Computed values

We ran r²SCAN on TmTh2Pt2AgSn3 (P3m1, No. 156) (temperature: 300, carriers: holes, doping: 19) and found that its p-type power factor anisotropy at room temperature (AMSET, best-axis peak over worst-axis value at the same doping) is 1.2 and its p-type zT_max at room temperature for an assumed κ_lat is 1.13. We ran r²SCAN on SnGeO3 (R-3) (temperature: 300, carriers: holes, doping: 19) and found that its p-type power factor anisotropy at room temperature (AMSET, best-axis peak over worst-axis value at the same doping) is 1.5, its hole deformation potential is 3.7 eV and its ε_inf specified in the AMSET settings is 4.4.